DFT results

BaAgP (space group P6_3/mmc) by r2SCAN → E_form -0.89 eV per atom
LiNi (space group P-6m2) by r2SCAN → E_form 0.04 eV per atom
ZrTaWTc3 (space group P3m1) by r2SCAN → E_form -0.38 eV per atom
AcAgO2 (space group P63/mmc) by r2SCAN → E_form -2.32 eV per atom
AgZnF3 (space group R-3c) by r2SCAN → E_form -2.03 eV per atom
Pb2V2O7 (space group P-1) by r2SCAN+rVV10 → E_form -2.20 eV per atom [measured: Pb2V2O7 (P21/c): formation enthalpy -2133 kJ/mol (298 K)]
Hf3TaN5 (space group Cm) by r2SCAN → E_form -1.69 eV per atom
LiGaAl (space group Cmmm) by PBEsol → E_form -0.19 eV per atom
YNiH3 (space group Cmcm) by r2SCAN → E_form -0.57 eV per atom
BaLa2SiN4 (space group I-42d) by r2SCAN → E_form -1.27 eV per atom
K2Li3Sb (space group P3m1) by r2SCAN → E_form -0.43 eV per atom
tetragonal SnF2 by r2SCAN+rVV10 → E_form -2.43 eV per atom [measured: SnF2 (C2/c): formation enthalpy -648.5 kJ/mol (298.15 K)]